First-principles data

According to HSE06, ScAuAl in P-62c has a theoretical band gap of 0.0 eV.

According to r2SCAN, hexagonal ZrO in P-62m has a lattice constant a of 5.284 Å and a lattice constant c of 3.193 Å.

According to mBEEF, Al4NPAs2 in I-42m has a volume of 18 Å³ per atom.

According to r2SCAN, VB3 in C2/m has an elastic Debye temperature of 1242 K.

According to HSE06, Ge3Si2 in I41/amd has a lattice constant a of 3.945 Å, a lattice constant c of 27.84 Å, a density of 4.202 g/cm³, a mean distance to the nearest neighbour of 2.401 Å and a shortest distance between two atoms other than H of 2.374 Å.

According to r2SCAN, a Pb(Al) center in Nb2CuAl3 in R-3m (1 of 12 replaced) has a theoretical gap between filled and empty levels of 0.000 eV.

At the HSE06 level, an As(S) center (site 2 of 2) in Sc3InS6 in R3 (16.7% As-doped) shows a lattice constant a of 6.616 Å, a lattice constant c of 17.63 Å, a mean distance from the doped site to its 4 nearest neighbours of 2.780 Å and a change in volume per atom of 4.212 %.

At the r²SCAN+D3(BJ) level, a two-dimensional structure of HfZrS2Se2 in Cm (layer count 1) shows a formation energy of -1.6 eV per atom.

At the MS1 level, a neutral Sn(i) center in La8Sn5P in I-4 (28 atoms per supercell) shows a density of states within about 0.4 eV of the Fermi level of 0.729 states/eV per atom.

According to optPBE-vdW, a Ce(La) center in LaCo2 in P6/mmm (1 of 8 replaced) (remark: doubtful) has a density of states within about 0.4 eV of the Fermi level of 1.311 states/eV per atom, a spin polarisation near the Fermi level of -49.81 %, a net spin moment of the cell of 8.798 μB and a largest spin moment on one atom of 0.703 μB.

According to HSE06, the (100) facet of In3Al2P4As in C2 (18.2 Å thick layer) has a theoretical band gap of 1.1 eV.

According to r2SCAN, the (11-20) facet of YPtP in P-6m2 (10.2 Å thick layer) has a surface energy of 1.5 J/m².